{"compound": "polar orthorhombic (Pca21) Hf0.5Zr0.5O2 with Al on 3.12% of the cation sites and P on 3.12% of the cation sites", "system": "stress-free, one quasi-random Hf15Zr15AlPO64 cell", "method": "PBEsol", "remark": "not checked against measurements", "cell length a [angstrom]": 5.267, "cell parameter b [angstrom]": 5.034, "lattice parameter c [angstrom]": 5.048}
{"compound": "4H-silicon carbide", "system": "Cr hopping between interstitial positions, path: the lowest for long-range travel within one plane, charge +1", "method": "HSE06", "remark": "a change of spin could lower the barrier; the supercell may bias an open shell's anisotropy; not checked against measurements", "strain derivative of the migration barrier for biaxial strain in the (001) plane (tensile positive) [meV/%]": 8, "smallest signed change in migration barrier per unit tensile strain over all orientations, uniaxial stress along [100] [meV/%]": -43, "maximum strain derivative of the migration barrier over orientations, uniaxial stress along [100] (tensile strain positive) [meV/%]": 38}
{"compound": "reaction Ti(N(CH3)2)2Cl2* + SiH3* → Ti(N(CH3)2)2Cl* + SiH3Cl* on Si/Ti-terminated Ti5Si3(0001)", "method": "harmonic transition-state theory on r²SCAN+rVV10//rev-vdW-DF2", "remark": "the same calculation in rev-vdW-DF2 missed its lab check on barriers; run without spin, with rev-vdW-DF2's change with spin added; the program warned about an electronic state; the barrier may be too low, as DFT didn't follow the whole path; the barrier may be far too high, as the path may not begin at the reactant's lowest pose", "log10 of the site-normalized forward rate constant in s⁻¹ at unit coverages, 200 °C": 1.8, "log10 of the site-normalized forward rate constant in s⁻¹ at unit coverages, 300 °C": 3.8, "log10 of the site-normalized forward rate constant in s⁻¹ at unit coverages, 400 °C": 5.1, "log10 of the backward rate constant in site⁻¹ s⁻¹ at 300 °C and unit coverages": 4.8}
{"compound": "A-lanthanum oxide", "system": "substitutional Sc on the La site (ScLa), charge +1, spin 1/2, about Cs symmetry, nucleus: Sc with 4 O at 1.99 to 2.02 Å, part of the defect, 3.15 Å from the atom with the most spin", "method": "HSE06", "remark": "not checked against measurements", "e²qQ/h of ⁴⁵Sc [MHz]": -31.9, "η_Q": 0.30}